When the ZrNi4As2(211) surface (P42/mnm) is calculated with r²SCAN+rVV10, the surface energy is 1.82 J/m².
When the (110) surface of KSr2Si4O10F (P21/c) is calculated with r²SCAN, the surface energy is 0.88 J/m².
When the (0001) surface of NaGaSiO4 (P63) is calculated with r²SCAN (remark: may be polar), the surface energy is 1.44 J/m².
We ran r²SCAN on the (100) surface of Bi3TiNbO9 (P21) and found that its surface energy is 0.79 J/m².
When the Yb3Ge5(21-31) surface (P-62m) is calculated with r²SCAN, the surface energy is 0.94 J/m².
When the SrLaNiTaO6(20-1) surface (Cm) is calculated with r²SCAN+U (remark: may be polar), the surface energy is 1.33 J/m².
When the B2 MgAg(211) surface is calculated with r²SCAN, the surface energy is 1.07 J/m².
We ran r²SCAN on the (001) surface of Ag2ZnSnS4 (I-42m) and found that its surface energy is 0.38 J/m².
We ran r²SCAN on the RbSc3Te4(0001) surface (P63/mmc) and found that its surface energy is 0.40 J/m².
We ran r²SCAN on the Mg2TaN3(10-1) surface (C2/m) and found that its surface energy is 1.26 J/m².
We ran r²SCAN on the Y2MgCu2(210) surface (P4/mbm) and found that its surface energy is 1.23 J/m².
When the Nb2C(01-12) surface (P-3m1) is calculated with r²SCAN, the surface energy is 2.70 J/m².
When the Sr2LuRuO6(111) surface (P21/c) is calculated with r²SCAN, the surface energy is 1.34 J/m².
We ran r²SCAN on the Nb5Pd4P4(100) surface (I4/m) and found that its surface energy is 1.73 J/m².
We ran r²SCAN on the (001) surface of Nb5GaSn2 (I4/mcm) and found that its surface energy is 1.87 J/m².
We ran r²SCAN+rVV10 on the KGa3Ge(101) surface (I4mm) and found that its surface energy is 0.68 J/m².
We ran r²SCAN on the (110) surface of Ni2CrSe4 (Imma) and found that its surface energy is 0.53 J/m².
When the SrMg8Cd7Te4Se12(-121) surface (P1) is calculated with r²SCAN, the surface energy is 0.39 J/m².
When the MgPd2Au(116) surface (I4/mmm) is calculated with r²SCAN, the surface energy is 1.41 J/m².
We ran r²SCAN on the (11-20) surface of Zr6MnBi2 (P-62m) and found that its surface energy is 1.32 J/m².
When the TiNiSb(110) surface (F-43m) is calculated with r²SCAN, the surface energy is 1.13 J/m².
When the (102) surface of Mn3Sn2 (Pnma) is calculated with r²SCAN, the surface energy is 1.00 J/m².
We ran r²SCAN on the wurtzite-derived Zn2SbN3(100) surface and found that its surface energy is 1.21 J/m².
When the Li2Si2O5(010) surface (Ccc2) is calculated with r²SCAN, the surface energy is 0.49 J/m².